Simulation summary

According to TM, GaAlNAs (Cc) has a volume of 15.7 Å³ per atom.
At the r2SCAN level, Li5PS (P4/mmm) shows a volume of 14.0 Å³ per atom.
At the r2SCAN level, MoTa3 (Immm) (at 8 GPa) shows a volume of 16.8 Å³ per atom.
According to r2SCAN, Hf2Co (I4/mcm) (remark: doubtful) has a volume of 17.8 Å³ per atom.
According to r2SCAN, Zr2CoNi (P2_1/m) (+0.5% biaxial strain in the (001) plane) has a volume of 16.3 Å³ per atom.
According to HSE06, Pt7Ni2 (P-31m) (+1.6% biaxial strain in the (11-20) plane) has a volume of 14.9 Å³ per atom.
At the LDA level, KAlC2O6 (R-3) shows a volume of 10.9 Å³ per atom.
At the PBEsol level, Mn2Mo (I4/mmm) shows a volume of 12.4 Å³ per atom.